reaction cod* → cyclo[CH2CH2CHCHCH2CHCHCH]* + H* on Al/Ir-terminated IrAl(110), cod: 1,5-cyclooctadiene by RPBE//rev-vdW-DF2 -> energy barrier for the surface reaction from the adsorbed initial state 0.93 eV, transition-state energy referenced to the vapor-phase reactant 0.80 eV
[Ge(HPO₄)(OH)₄]²⁻ anion in water, trigonal bipyramidal, singlet, ligand bound by 1 phosphoryl O, protonated at phosphoryl O; ligand, in any protonation state: phosphate by ωB97M-V/SMD//B3LYP-D4 with no outer waters -> IAO net charge q(Ge) 1.70 e, partial charge of the coordinated HPO₄ group in the intrinsic atomic orbital basis -1.63 e, mean IAO charge of the hydroxo ligands -0.52 e, charge of the most positive hydrogen atom in the intrinsic atomic orbital basis 0.404 e
reaction AlH(hfac)* → Al(hfac)* + H* on Al-terminated θ-CuAl2(001), hfac: hexafluoroacetylacetonate by rev-vdW-DF2 (remark: this method puts whole depositions too far uphill) -> surface reaction energy ΔE, each adsorbate in its own cell 0.73 eV
hcp Ru in P63/mmc by r2SCAN (remark: not checked against measurements) -> dimensionless electron–phonon coupling λ_el-ph 0.477, transport electron-phonon coupling constant λ_tr along a 0.508, c-axis transport electron–phonon coupling constant 0.480, ω_ln (log-averaged phonon frequency) 23.6 meV [experiment: electron–phonon coupling constant = 0.47 (hcp)]
asymmetric 52.2° grain boundary (5 -11 3)/(-5 -9 7) (Σ31) in CsCl-type RuAl by r2SCAN (remark: not checked against measurements; a lower structure may exist) -> grain boundary energy 1.7 J/m^2
zinc-blende Si₀.₅Ge₀.₅ in F4̄3m, interstitial hydrogen, an ordered alloy, charge 0, spin 1/2, about C3v symmetry, nucleus: Ge with 4 Si at 2.40 to 2.42 Å, 4.0 Å from the atom with the most spin, mean of 3 alike by r²SCAN on HSE06 geometries (remark: this charge is never the stable one; probably depends on the cell's size; sensitive to the k-mesh; the isotropic part lacks core polarization) -> isotropic ⁷³Ge hyperfine constant -2.83 MHz, ⁷³Ge axial hyperfine parameter b (defined by A∥ = a + 2b) -1.46 MHz
substrate-free ZrO₂ film 2 cation layers thick, cut parallel to the (100) plane of the cubic Fm-3m crystal, clean surface, symmetry-constrained by one-shot HSE06 on r²SCAN+rVV10 orbitals and geometries (remark: this method missed its lab check; keeps its phase only while its symmetry is held; the k-mesh can miss a band edge) -> mean bulk-based ionization potential (IP) of the top and bottom surfaces 9.16 eV
one extra Ga atom in 7% F fluorosilicate glass (SiOF), charge state 0, averaged over the lowest-energy site in each cell by DD-PBE0 on r²SCAN geometries (remark: not checked against measurements; the glass is a bond-switching model) -> formation energy with μ_Ga set to the energy of an isolated Ga atom 0.01 eV
SiTi in Pnma, interstitial nitrogen, energetically preferred site, N with 4 Ti and 2 Si neighbors, NH₃ as the N source, H₂ released by PBEsol on rescaled r²SCAN geometries (remark: not checked against measurements) -> solution energy without ZPE correction 1.44 eV, zero-point-corrected dissolution energy (zero-point term from r²SCAN) 1.00 eV
4H-CSi, interstitial titanium, 4H polytype, charge +3, spin 1/2, about Cs symmetry, nucleus: Si with 4 C at 1.84 to 1.97 Å and 1 Ti at 2.54 Å, 2.54 Å from the atom with the most spin by DD-PBE0 on HSE06 geometries -> net spin within the atom's Voronoi cell 0.021 electrons
vdW trilayer of MoSe₂ (AbA, bottom), MoSe₂ (BaB, middle) and WSe₂ (AcA, top), stacking notation starts at the bottom, capitals mark anions, common in-plane lattice imposed on the layers by LDA (remark: not checked against measurements) -> valence band maximum with respect to the top-surface vacuum level -5.225 eV, vacuum-aligned CBM (top-side vacuum reference) -4.290 eV
amorphous InGaZnO4 (cooled at 270 K/ps), O atom (bonded to 1 In and 2 Ga at 1.90 to 2.08 Å), defect-free, quenched sample 4 by r²SCAN with semicore states (remark: such values missed their lab check; a learned potential made the glass) -> oxygen-17 quadrupolar coupling C_Q 5.07 MHz